First-principles data

orthorhombic Cu2 Ti1 (Cmcm, no. 63) by GGA-PBEsol -> mean atomic volume 12.8 Å^3/atom